InGaSeTe (P3m1), 2D sheet, 1 layer / PBEsol+D3 (remark: doubtful) / ionization potential: 5.34 eV
Sr$_2$LuBiO$_6$ (C2/m), neutral strontium self-interstitial (Sr$_{i}$), 30-atom cell, from the pure elements / vdW-DF-cx (remark: doubtful: it includes the strain energy of another functional's geometry) / defect formation energy: 0.40 eV
Hf$_3$Zr$_2$C$_4$N (R-3m) / r2SCAN+rVV10 / DOS within ~0.4 eV of E$_F$: 0.158 states/eV per atom
TiSiO$_4$ (F-43m), neutral hydrogen interstitial (H$_{i}$), 24-atom cell, from the pure elements / r2SCAN+D3(BJ) / defect formation energy: 2.17 eV
B$_5$P$_2$AsSb$_2$(11-20) (R3m), 3.4 Å film / MS0 / electron affinity χ: 3.96 eV
orthorhombic Cu$_2$GeSe$_3$ (Imm2), cadmium atom occupying a germanium lattice site (Cd$_{Ge}$), 1 in 5 / HISS / DOS within ~0.4 eV of E$_F$: 0.235 states/eV per atom
Li$_3$UO$_4$(100) (I4/mmm), 8.9 Å film / hybrid DFT (HSE06) / largest on-site spin moment: 1.081 Bohr magnetons
RuRh$_3$(0001) (P6$_3$/mmc), 8.6 Å film / SG4 / calculated electronic band gap: 0.00 eV
WMo$_3$Se$_8$ (P-6m2), phosphorus atom occupying a selenium lattice site (P$_{Se}$) (site 3 of 4), 12.5% P / DD-r2SCANH / calculated energy gap between occupied and unoccupied states: 0.000 eV
HgSnTe₄Tl₂ (100) (I4̄2m), 8.4 Å film / optB88-vdW (remark: doubtful: it includes the strain energy of another functional's geometry) / surface energy per unit area: 0.30 J/m^2
Na$_3$HgF$_6$ (R3) / DFT-LDA (remark: doubtful: the average over energy may be far from the value at the Fermi level itself, and can even change the other way) / DOS within ~0.4 eV of E$_F$: 0.551 states/eV per atom
Cd$_3$Zn$_2$SeTe$_4$ (F222) / hybrid DFT (HSE06) / calculated largest eigenvalue gap in the neighborhood of the Fermi level: 1.590 eV / calculated energy gap between occupied and unoccupied states: 1.590 eV
SiS$_2$ (P2$_1$/c), antimony atom occupying a silicon lattice site (Sb$_{Si}$), 1 in 12 / r2SCAN0 / calculated energy gap between occupied and unoccupied states: 2.122 eV / total spin magnetic moment of the cell: 1 Bohr magnetons / largest on-site spin moment: 0.221 Bohr magnetons
Ba2AgZn3Sn4 (P-4m2), neutral Ba interstitial, 30-atom cell / HSE12s / DOS within ~0.4 eV of E$_F$: 0.267 states/eV per atom
MgVO$_3$ (Cmcm) / DFT (r2SCAN) / formation energy from the elements: -2.81 eV/atom
WPt$_6$Au (P4/mmm), neutral tungsten-on-gold antisite (W$_{Au}$), 32-atom cell / DFT (r2SCAN) / mean outward relaxation of the nearest neighbours around the defect: -0.077 Å / max. displacement of host atoms: 0.115 Å